Relaxed structures from a DFT study of the ligand transfer F* + AlCl(CH3)2 → Cl* + AlF(CH3)2, which hands Cl to a top Ga atom (originally bonded to 6 F) on GaF3(01-12) at its sixfold site

They can include metastable forms and reference structures, such as a clean host or a free molecule. Learned potentials proposed many of the starting structures, and made any amorphous part.

A slab (AlC2ClF144Ga48H6), relaxed in r2SCAN+rVV10 with the first 56 atoms held:
202
Lattice="14.2072 0 0 0.9766 14.1736 0 0 0 27.5" pbc="T T F"
F 6.819 0.623 6
F 13.922 0.623 6
F 3.511 4.167 6.001
F 10.614 4.166 6
F 7.306 7.71 6
F 14.411 7.71 6
F 3.999 11.253 6
F 11.103 11.253 6
F 2.131 0.551 7.268
F 9.235 0.551 7.268
F 4.355 1.89 7.332
F 11.459 1.89 7.331
F 5.927 4.095 7.269
F 13.031 4.095 7.268
F 1.047 5.433 7.332
F 8.151 5.433 7.331
F 2.62 7.638 7.269
F 9.723 7.638 7.268
F 4.843 8.977 7.332
F 11.947 8.977 7.331
F 6.415 11.182 7.269
F 13.519 11.181 7.269
F 1.536 12.52 7.332
F 8.639 12.52 7.331
Ga 0.254 0.226 7.605
Ga 7.357 0.226 7.605
Ga 4.05 3.77 7.606
Ga 11.153 3.77 7.605
Ga 0.742 7.313 7.606
Ga 7.846 7.313 7.605
Ga 4.538 10.857 7.605
Ga 11.642 10.857 7.605
Ga 3.792 0.278 8.02
Ga 10.896 0.278 8.02
Ga 0.484 3.821 8.02
Ga 7.588 3.821 8.02
Ga 4.28 7.365 8.02
Ga 11.384 7.365 8.02
Ga 0.973 10.908 8.02
Ga 8.076 10.908 8.02
F 7.137 2.047 8.249
F 14.241 2.047 8.249
F 2.252 3.317 8.225
F 9.355 3.317 8.225
F 3.829 5.591 8.25
F 10.933 5.591 8.249
F 6.048 6.86 8.226
F 13.151 6.86 8.225
F 7.626 9.134 8.249
F 14.729 9.134 8.25
F 2.74 10.403 8.225
F 9.844 10.403 8.225
F 4.318 12.678 8.249
F 11.421 12.678 8.249
F 6.536 13.947 8.225
F 13.639 13.947 8.225
F 4.568 3.447 9.465
F 11.68 3.438 9.46
F 1.272 6.991 9.462
F 8.343 7.018 9.5
F 5.057 10.537 9.467
F 12.167 10.532 9.464
F 1.749 14.079 9.467
F 8.855 14.072 9.462
F 3.415 0.877 9.71
F 10.523 0.876 9.711
F 7.215 4.414 9.71
F 14.319 4.423 9.71
F 3.932 7.96 9.72
F 11.007 7.99 9.696
F 7.704 11.497 9.714
F 14.803 11.511 9.709
F 11.931 5.778 10.84
F 13.373 7.979 10.829
F 5.765 0.884 10.857
F 12.87 0.885 10.862
F 1.011 2.246 10.878
F 8.12 2.231 10.862
F 2.46 4.43 10.861
F 9.569 4.417 10.853
F 4.812 5.787 10.885
F 6.272 7.983 10.938
F 1.503 9.334 10.876
F 8.611 9.319 10.923
F 2.945 11.523 10.858
F 10.057 11.507 10.854
F 5.294 12.874 10.875
F 12.4 12.869 10.881
Ga 0.468 0.47 11.219
Ga 7.57 0.462 11.214
Ga 4.268 4.012 11.217
Ga 11.371 4.009 11.208
Ga 0.964 7.557 11.213
Ga 4.751 11.097 11.22
Ga 11.855 11.092 11.214
Ga 8.073 7.543 11.301
Ga 11.63 7.553 11.434
Ga 4.024 0.473 11.48
Ga 11.127 0.471 11.481
Ga 0.719 4.021 11.48
Ga 7.824 4.001 11.478
Ga 4.521 7.561 11.504
Ga 1.206 11.108 11.476
Ga 8.308 11.097 11.482
F 9.32 0.048 11.827
F 2.213 0.055 11.83
F 3.727 2.3 11.836
F 10.841 2.3 11.839
F 6.011 3.579 11.821
F 13.117 3.601 11.829
F 7.524 5.815 11.844
F 0.423 5.851 11.837
F 2.702 7.141 11.827
F 9.85 7.097 11.806
F 4.206 9.396 11.84
F 11.349 9.376 11.848
F 6.496 10.687 11.835
F 13.604 10.683 11.827
F 0.91 12.935 11.841
F 8.013 12.93 11.829
F 0.098 1.11 12.989
F 7.2 1.095 12.983
F 3.888 4.637 12.985
F 11.013 4.656 12.976
F 0.582 8.194 12.989
F 4.372 11.742 12.986
F 11.484 11.718 12.992
F 7.808 8.109 13.094
F 4.554 0.132 13.238
F 11.665 0.12 13.236
F 8.371 3.621 13.221
F 1.24 3.687 13.244
F 12.239 7.2 13.17
F 1.731 10.765 13.237
F 8.872 10.806 13.229
F 5.022 7.227 13.26
F 9.585 1.03 14.443
F 11.967 2.436 14.442
F 6.272 4.551 14.428
F 8.666 5.92 14.382
F 2.963 8.117 14.444
F 10.154 8.151 14.372
F 6.746 11.694 14.432
F 13.845 11.653 14.437
F 2.469 1.026 14.46
F 4.85 2.434 14.474
F 13.366 4.575 14.486
F 1.52 5.995 14.488
F 5.321 9.541 14.487
F 2.019 13.077 14.479
F 9.151 13.081 14.482
F 12.454 9.53 14.586
Ga 0.669 0.704 14.679
Ga 7.778 0.702 14.674
Ga 4.474 4.233 14.671
Ga 11.568 4.227 14.664
Ga 1.168 7.793 14.676
Ga 4.952 11.337 14.673
Ga 12.046 11.354 14.686
Ga 8.35 7.715 14.875
Ga 11.882 7.743 14.97
Ga 4.277 0.677 15.099
Ga 11.379 0.692 15.088
Ga 0.973 4.22 15.109
Ga 8.08 4.229 15.065
Ga 4.769 7.771 15.148
Ga 1.444 11.317 15.088
Ga 8.54 11.318 15.079
F 6.589 7.296 15.333
F 6.132 0.246 15.369
F 13.232 0.25 15.373
F 0.507 2.376 15.445
F 7.63 2.369 15.429
F 2.82 3.779 15.363
F 9.948 3.786 15.385
F 4.293 5.895 15.427
F 11.406 5.942 15.382
F 13.699 7.362 15.383
F 0.996 9.459 15.439
F 8.073 9.51 15.353
F 3.293 10.903 15.362
F 10.42 10.879 15.396
F 4.79 13.005 15.445
F 11.901 13.018 15.454
F 8.987 7.37 16.601
F 3.918 1.244 16.704
F 11.037 1.276 16.691
F 7.712 4.746 16.686
F 0.62 4.802 16.712
F 11.482 8.211 16.714
F 1.052 11.858 16.695
F 8.214 11.891 16.693
Cl 4.301 8.397 17.142
Al 10.194 7.636 17.918
H 10.104 5.108 18.138
H 9.391 10.051 18.248
H 11.784 5.641 18.255
C 10.757 5.889 18.541
C 9.677 9.219 18.898
H 8.821 9.019 19.55
H 10.483 9.576 19.545
H 10.709 5.804 19.629
